At the transition-state theory on r2SCAN+rVV10 level, the reaction Ge2H6 → GeH3* + GeH3* on adsorbate-free Ge(100) with p(2×2) dimer buckling (1.28 nm² supercell, gas pressure 10 Pa) (remark: this method missed its lab check on sticking probabilities; a lower path may exist; an approximate top, which may be no true saddle) shows an Arrhenius activation energy E_a with the adsorbed state as initial state, T = 250 °C of 0.56 eV, a log10(ν / s⁻¹) of the reaction out of the adsorbed state at 250 °C of 12.2, a common logarithm of the forward reaction rate coefficient (per second, from the adsorbed state) at 250 °C of 6.8, a log10 of the rate constant of the reverse reaction in s⁻¹ at 250 °C of -7.1 and a log10 of the reactive sticking probability at 250 °C of -4.1. At the transition-state theory on optB88-vdW//r2SCAN+rVV10 level, the reaction O-H* + RuCp2 → O-Ru(C5H5)* + CpH (RuCp2 = bis(cyclopentadienyl)ruthenium) on amorphous SiO2 dried to 1.4 free OH per nm², with strained Si atoms exposed (1.45 nm² supercell, gas pressure 10 Pa) (remark: r2SCAN+rVV10 missed its lab check on sticking probabilities; one patch of a glass that a learned potential made; the slab has a lower form) shows an Arrhenius activation energy E_a with the adsorbed state as initial state, T = 250 °C of 1.70 eV, a common logarithm of the forward reaction rate coefficient (per second, from the adsorbed state) at 250 °C of -4.2, a log10 of the rate constant of the reverse reaction in s⁻¹ at 250 °C of 6.7 and a log10 of the reactive sticking probability at 250 °C of -14.7. According to transition-state theory on optB88-vdW//r2SCAN+rVV10, the reaction Mo(NtBu)2(NMe2)* + H2 → MoH(NtBu)2* + HNMe2 on amorphous Ta2O5 at a coverage of 4.7 OH/nm² after conversion of one O-H* site to O-Mo(NᵗBu)₂(NMe₂)* by Mo(NᵗBu)₂(NMe₂)₂ with release of HNMe₂ (1.27 nm² supercell, gas pressure 10 Pa) (remark: not checked against measurements; one patch of a glass that a learned potential made; the reference surface relaxed to a lower form; the slab has a lower form) has an Arrhenius activation energy E_a with the adsorbed state as initial state, T = 250 °C of 1.12 eV, a common logarithm of the forward reaction rate coefficient (per second, from the adsorbed state) at 250 °C of -0.6, a log10 of the rate constant of the reverse reaction in s⁻¹ at 250 °C of 1.1, an Arrhenius desorption energy E_des of the gaseous product, T = 250 °C of 1.19 eV, a decadic logarithm of the rate constant for release of the gaseous product from the surface in s⁻¹ at 250 °C of 6.0 and a log10 of the reactive sticking probability at 250 °C of -13.5. At the transition-state theory on rev-vdW-DF2//r2SCAN+rVV10 level, the reaction [C8H17O3P]H* + Hf(NMe2)4 → [C8H17O3P]Hf(NMe2)3* + HNMe2 (Hf(NMe2)4 = tetrakis(dimethylamido)hafnium) at a full inhibitor layer of octylphosphonic acid (bound by OctPO3H2 → PC8H18O3* + ½ H2; 5.4 per nm²), less one molecule per cell, on bare W(110) (1.48 nm² cell, gas at 10 Pa) (remark: not checked against measurements; from a constrained structure, not a true saddle; the reference layer relaxed to a lower form; with estimated vibrations) shows an Arrhenius activation energy E_a with the adsorbed state as initial state, T = 250 °C of 5.97 eV, a common logarithm of the forward reaction rate coefficient (per second, from the adsorbed state) at 250 °C of -49.0 and a log10 of the reactive sticking probability at 250 °C of -64.6. At the transition-state theory on rev-vdW-DF2//r2SCAN+rVV10 level, the reaction Si(OH)(OtBu)3 → C12H27O4Si* + H* (by O-H scission; Si(OH)(OtBu)3 = tris(tert-butoxy)(hydroxy)silane) at a full inhibitor layer of butanethiol (bound by BuSH → C4H9S* + ½ H2; 5.7 per nm²), less one molecule per cell, on bare Ru(0001) (1.57 nm² cell, gas at 10 Pa) (remark: not checked against measurements; a structure isn't fully relaxed; a surface atom is drawn up, over an unknown barrier; from a constrained structure, not a true saddle; the inhibitors move aside, over an unknown barrier; with estimated vibrations) shows an Arrhenius activation energy E_a with the adsorbed state as initial state, T = 250 °C of 6.22 eV, a common logarithm of the forward reaction rate coefficient (per second, from the adsorbed state) at 250 °C of -46.5 and a log10 of the reactive sticking probability at 250 °C of -60.9. According to transition-state theory on r2SCAN+rVV10, the reaction Mo(cht)(CO)3 → C10H7MoO3* + H* (by C-H scission, on the surface's metal atoms; Mo(cht)(CO)3 = tricarbonyl(cycloheptatriene)molybdenum) at a full inhibitor layer of 3-hexyne (bound by hexyne → C6H9* + ½ H2; 2.8 per nm²) on pristine (100) surface of TiN (1.78 nm² supercell, gas pressure 10 Pa) (remark: not checked against measurements; with estimated vibrations) has an Arrhenius activation energy E_a with the adsorbed state as initial state, T = 250 °C of 2.43 eV, a log10(ν / s⁻¹) of the reaction out of the adsorbed state at 250 °C of 10.8, a common logarithm of the forward reaction rate coefficient (per second, from the adsorbed state) at 250 °C of -12.6 and a log10 of the reactive sticking probability at 250 °C of -25.1. At the transition-state theory on HSE06-D3(BJ)//r2SCAN+rVV10 level, the reaction Ru(dmbd)(CO)3 → Ru(dmbd)(CO)2* + CO (Ru(dmbd)(CO)3 = tricarbonyl(2,3-dimethylbutadiene)ruthenium) on 4H-SiC(0001) slab with every top-layer silicon atom terminated by one hydrogen atom (0.98 nm² supercell, gas pressure 10 Pa) (remark: r2SCAN+rVV10 missed its lab check on sticking probabilities; on the hexagonally stacked one of this polytype's two terraces) shows an Arrhenius activation energy E_a with the adsorbed state as initial state, T = 250 °C of 1.65 eV, a common logarithm of the forward reaction rate coefficient (per second, from the adsorbed state) at 250 °C of -2.3, a log10 of the rate constant of the reverse reaction in s⁻¹ at 250 °C of 9.3 and a log10 of the reactive sticking probability at 250 °C of -15.3. At the transition-state theory on optB88-vdW//r2SCAN+rVV10 level, the reaction Hf(OiPr)4 → C12H27HfO4* + H* (by C-H scission; Hf(OiPr)4 = tetraisopropoxohafnium) on Cu (111), bare (1.48 nm² supercell, gas pressure 10 Pa) (remark: r2SCAN+rVV10 missed its lab check on sticking probabilities) shows an Arrhenius activation energy E_a with the adsorbed state as initial state, T = 250 °C of 0.86 eV, a common logarithm of the forward reaction rate coefficient (per second, from the adsorbed state) at 250 °C of 4.1, a log10 of the rate constant of the reverse reaction in s⁻¹ at 250 °C of 10.0 and a log10 of the reactive sticking probability at 250 °C of -0.1.